DFT results

InGaZnO4 (space group P2/m), pair made of substitutional aluminum on the gallium site and a vacant gallium site, cation-ordered structure, total magnetic moment 1 μB for q = 0 and 0 μB for q = -1 by DFT-HSE06 (remark: one charge is never the lowest (negative U)) -> charge-state transition level (0/-1) referenced to the VBM 1.87 eV, charge-state transition level (0/-1) under the CBM 1.15 eV
fragmentation of surface-bound Ni(CH2CHCH2)(CH2CHCH) into Ni(CH2CHCH2) and CH2CHCH adsorbates on NiSi(010) (Ni and Si in the terminating layer, unit cell edges b < a < c) by harmonic transition-state theory on r2SCAN+rVV10//rev-vdW-DF2 (remark: the same calculation in rev-vdW-DF2 missed its lab check on barriers) -> log10(kf/s⁻¹) at 200 °C 6.0, log10(kf/s⁻¹) at 300 °C 7.2, log10(kf/s⁻¹) at 400 °C 8.1, common logarithm of the rate constant of the back reaction in s⁻¹ per site, at 300 °C and unit coverages -2.3
fluorinated m-HfO2(001) with 7.6 bridging F/nm², C atom (bonded to 3 H and Si; one of 5 alike) of intact adsorbed SiMe3(NHSiMe3), at a coverage of 0.95/nm² by PBEsol ΔSCF on r2SCAN+rVV10 geometries (remark: its lab check passed, but had no case like this; one of several forms of this termination; the surface is metastable, as it has a lower form) -> binding energy Eb of the carbon 1s level with respect to the vacuum level of the surface without adsorbates (calibrated to one measured line) 289.72 eV
rutile SnO2(110) fluorinated to a coverage of 9.3 F atoms/nm², ligand transfer F* + HBr → Br* + HF, which hands Br to a top Sn atom (originally bonded to 5 O and 1 F), 1.29 nm² slab cell by r2SCAN+rVV10 (remark: sensitive to the slab's thickness) -> QTAIM charge of the reacting Sn atom in the transition state 2.56 e, QTAIM charge of the reacting F atom in the transition state -0.72 e, QTAIM charge of the reacting H atom in the transition state 0.57 e, QTAIM charge of the reacting Br atom in the transition state -0.45 e